DFT results

Bi3S4 (space group R-3m, No. 166) by r2SCAN+rVV10 => Bi 6s partial density of states at the Fermi level per eV per Bi atom 0.010, Bi 6p partial density of states at the Fermi level per eV per Bi atom 0.49, S 3p partial density of states at the Fermi level per eV per S atom 0.11
Ag3Ba3In (space group Cmcm, No. 63) by r²SCAN => Ba 5d partial density of states at the Fermi level per eV per Ba atom 0.90, Ag 4d partial density of states at the Fermi level per eV per Ag atom 0.040, In 5s partial density of states at the Fermi level per eV per In atom 0.031, In 5p partial density of states at the Fermi level per eV per In atom 1.15
Ag3Sn4Sr2Zn (space group P-4m2, No. 115) by r²SCAN => Sr 4d partial density of states at the Fermi level per eV per Sr atom 0.28, Ag 4d partial density of states at the Fermi level per eV per Ag atom 0.072, Zn 3d partial density of states at the Fermi level per eV per Zn atom 0.011, Sn 5s partial density of states at the Fermi level per eV per Sn atom 0.053, Sn 5p partial density of states at the Fermi level per eV per Sn atom 0.52
Au2InSb (space group Pm, No. 6) by r²SCAN => Au 5d partial density of states at the Fermi level per eV per Au atom 0.098, In 5s partial density of states at the Fermi level per eV per In atom 0.14, In 5p partial density of states at the Fermi level per eV per In atom 0.35, Sb 5s partial density of states at the Fermi level per eV per Sb atom 0.057, Sb 5p partial density of states at the Fermi level per eV per Sb atom 0.57
NdPtSn (space group P-62m) by r²SCAN => Nd 5d partial density of states at the Fermi level per eV per Nd atom 0.38, Pt 5d partial density of states at the Fermi level per eV per Pt atom 0.14, Sn 5s partial density of states at the Fermi level per eV per Sn atom 0.029, Sn 5p partial density of states at the Fermi level per eV per Sn atom 0.16
Nb5Ga4 (space group P63/mcm) by r²SCAN => Nb 4d partial density of states at the Fermi level per eV per Nb atom 0.52, Ga 4s partial density of states at the Fermi level per eV per Ga atom 0.011, Ga 4p partial density of states at the Fermi level per eV per Ga atom 0.14
Ac2GaSi (space group P21/m, No. 11) by r²SCAN => Ac 6d partial density of states at the Fermi level per eV per Ac atom 0.57, Ac 5f partial density of states at the Fermi level per eV per Ac atom 0.068, Ga 4s partial density of states at the Fermi level per eV per Ga atom 0.011, Ga 4p partial density of states at the Fermi level per eV per Ga atom 0.19, Si 3p partial density of states at the Fermi level per eV per Si atom 0.13
Y4ZrCu5 (space group P4/mmm) by r²SCAN => Y 4d partial density of states at the Fermi level per eV per Y atom 0.78, Zr 4d partial density of states at the Fermi level per eV per Zr atom 1.43, Cu 3d partial density of states at the Fermi level per eV per Cu atom 0.12
CaAlSi2 (space group Pnma) by r²SCAN => Ca 3d partial density of states at the Fermi level per eV per Ca atom 0.30, Al 3p partial density of states at the Fermi level per eV per Al atom 0.19, Si 3p partial density of states at the Fermi level per eV per Si atom 0.25
Al3RhRu2 (space group Cmmm, No. 65) by r²SCAN => Ru 4d partial density of states at the Fermi level per eV per Ru atom 1.31, Rh 4d partial density of states at the Fermi level per eV per Rh atom 0.47, Al 3p partial density of states at the Fermi level per eV per Al atom 0.14
MgRu5Y6 (space group Immm, No. 71) by r²SCAN => Y 4d partial density of states at the Fermi level per eV per Y atom 0.47, Ru 4d partial density of states at the Fermi level per eV per Ru atom 0.47
NS4Se3Y8 (space group R-3m, No. 166) by r²SCAN => Y 4d partial density of states at the Fermi level per eV per Y atom 0.59, N 2p partial density of states at the Fermi level per eV per N atom 0.057, Se 4p partial density of states at the Fermi level per eV per Se atom 0.064, S 3p partial density of states at the Fermi level per eV per S atom 0.069
AsPd2SiSr (space group I4mm, No. 107) by r²SCAN => Sr 4d partial density of states at the Fermi level per eV per Sr atom 0.34, Pd 4d partial density of states at the Fermi level per eV per Pd atom 0.35, Si 3p partial density of states at the Fermi level per eV per Si atom 0.46, As 4s partial density of states at the Fermi level per eV per As atom 0.048, As 4p partial density of states at the Fermi level per eV per As atom 0.30
AlSe2Te3Y6 (space group C2/m, No. 12) by r2SCAN+rVV10 => Y 4d partial density of states at the Fermi level per eV per Y atom 0.71, Al 3p partial density of states at the Fermi level per eV per Al atom 0.40, Te 5s partial density of states at the Fermi level per eV per Te atom 0.005, Te 5p partial density of states at the Fermi level per eV per Te atom 0.085, Se 4p partial density of states at the Fermi level per eV per Se atom 0.054
In2Pd2RhSnY3 (space group Amm2, No. 38) by r²SCAN => Sn 5p partial density of states at the Fermi level per eV per Sn atom 0.48
HfLaPd6 (space group P4/mmm, No. 123) by r²SCAN => La 5d partial density of states at the Fermi level per eV per La atom 0.23, La 4f partial density of states at the Fermi level per eV per La atom 0.033, Hf 5d partial density of states at the Fermi level per eV per Hf atom 0.34, Pd 4d partial density of states at the Fermi level per eV per Pd atom 0.036
As4P3SY8 (space group R-3m, No. 166) by r²SCAN => Y 4d partial density of states at the Fermi level per eV per Y atom 0.22, As 4s partial density of states at the Fermi level per eV per As atom 0.001, As 4p partial density of states at the Fermi level per eV per As atom 0.051, P 3p partial density of states at the Fermi level per eV per P atom 0.047, S 3p partial density of states at the Fermi level per eV per S atom 0.028
GdTl (space group P4/mmm, No. 123) by r²SCAN => Gd 5d partial density of states at the Fermi level per eV per Gd atom 0.77, Gd 4f partial density of states at the Fermi level per eV per Gd atom 0.044, Tl 6s partial density of states at the Fermi level per eV per Tl atom 0.038, Tl 6p partial density of states at the Fermi level per eV per Tl atom 0.33
Y2ScZrBi4 (space group P2/m) by r2SCAN+rVV10 => Y 4d partial density of states at the Fermi level per eV per Y atom 0.34, Sc 3d partial density of states at the Fermi level per eV per Sc atom 0.42, Zr 4d partial density of states at the Fermi level per eV per Zr atom 1.12, Bi 6s partial density of states at the Fermi level per eV per Bi atom 0.004, Bi 6p partial density of states at the Fermi level per eV per Bi atom 0.099
CuLa6Ni2 (space group Immm, No. 71) by r²SCAN => La 5d partial density of states at the Fermi level per eV per La atom 0.94, La 4f partial density of states at the Fermi level per eV per La atom 0.10, Ni 3d partial density of states at the Fermi level per eV per Ni atom 0.26, Cu 3d partial density of states at the Fermi level per eV per Cu atom 0.085
CaLaMgSn (space group F-43m, No. 216) by r²SCAN => Ca 3d partial density of states at the Fermi level per eV per Ca atom 0.78, La 5d partial density of states at the Fermi level per eV per La atom 1.51, La 4f partial density of states at the Fermi level per eV per La atom 0.21, Sn 5s partial density of states at the Fermi level per eV per Sn atom 0.054, Sn 5p partial density of states at the Fermi level per eV per Sn atom 0.16
FeIn8La2 (space group P4/mmm, No. 123) by r²SCAN => La 5d partial density of states at the Fermi level per eV per La atom 0.41, La 4f partial density of states at the Fermi level per eV per La atom 0.087, Fe 3d partial density of states at the Fermi level per eV per Fe atom 0.74, In 5s partial density of states at the Fermi level per eV per In atom 0.046, In 5p partial density of states at the Fermi level per eV per In atom 0.19
C3NO3Sc8 (space group R-3m, No. 166) by r²SCAN => Sc 3d partial density of states at the Fermi level per eV per Sc atom 0.32, C 2p partial density of states at the Fermi level per eV per C atom 0.047, O 2p partial density of states at the Fermi level per eV per O atom 0.025, N 2p partial density of states at the Fermi level per eV per N atom 0.005
AuHf2Ta (space group P4/mmm, No. 123) by r²SCAN => Hf 5d partial density of states at the Fermi level per eV per Hf atom 0.71, Ta 5d partial density of states at the Fermi level per eV per Ta atom 1.04, Au 5d partial density of states at the Fermi level per eV per Au atom 0.10
Pd5PtSc4 (space group C2/m, No. 12) by r²SCAN => Sc 3d partial density of states at the Fermi level per eV per Sc atom 0.57, Pd 4d partial density of states at the Fermi level per eV per Pd atom 0.18, Pt 5d partial density of states at the Fermi level per eV per Pt atom 0.23
GaNb14V (space group P4/mmm, No. 123) by r²SCAN => Nb 4d partial density of states at the Fermi level per eV per Nb atom 1.15, V 3d partial density of states at the Fermi level per eV per V atom 1.10, Ga 4s partial density of states at the Fermi level per eV per Ga atom 0.13, Ga 4p partial density of states at the Fermi level per eV per Ga atom 0.40
Er4Rh7Sb6 (space group Im-3m, No. 229) by r²SCAN => Er 5d partial density of states at the Fermi level per eV per Er atom 0.37, Rh 4d partial density of states at the Fermi level per eV per Rh atom 0.61, Sb 5s partial density of states at the Fermi level per eV per Sb atom 0.051, Sb 5p partial density of states at the Fermi level per eV per Sb atom 0.25
Cu2GaTe2Se (space group Cc) by r2SCAN+rVV10 => Cu 3d partial density of states at the Fermi level per eV per Cu atom 0.36, Ga 4s partial density of states at the Fermi level per eV per Ga atom 0.016, Ga 4p partial density of states at the Fermi level per eV per Ga atom 0.057, Te 5s partial density of states at the Fermi level per eV per Te atom 0.010, Te 5p partial density of states at the Fermi level per eV per Te atom 0.70, Se 4p partial density of states at the Fermi level per eV per Se atom 0.20
Ga3Ge2Mg3Zn (space group P-62m, No. 189) by r²SCAN => Zn 3d partial density of states at the Fermi level per eV per Zn atom 0.017, Ga 4s partial density of states at the Fermi level per eV per Ga atom 0.14, Ga 4p partial density of states at the Fermi level per eV per Ga atom 0.26, Ge 4s partial density of states at the Fermi level per eV per Ge atom 0.069, Ge 4p partial density of states at the Fermi level per eV per Ge atom 0.34
Y8CTe3Se3 (space group R-3m) by r2SCAN+rVV10 => Y 4d partial density of states at the Fermi level per eV per Y atom 0.81, C 2p partial density of states at the Fermi level per eV per C atom 0.033, Te 5s partial density of states at the Fermi level per eV per Te atom 0.006, Te 5p partial density of states at the Fermi level per eV per Te atom 0.066, Se 4p partial density of states at the Fermi level per eV per Se atom 0.055
AgCSc2Y (space group P4/mmm, No. 123) by r²SCAN => Y 4d partial density of states at the Fermi level per eV per Y atom 0.77, Sc 3d partial density of states at the Fermi level per eV per Sc atom 0.53, Ag 4d partial density of states at the Fermi level per eV per Ag atom 0.066, C 2p partial density of states at the Fermi level per eV per C atom 0.056
Ag5Cr2Cl12 (space group C2/m) by r2SCAN+U => Ag 4d partial density of states at the Fermi level per eV per Ag atom 0.13, Cr 3d partial density of states at the Fermi level per eV per Cr atom 0.013, Cl 3p partial density of states at the Fermi level per eV per Cl atom 0.069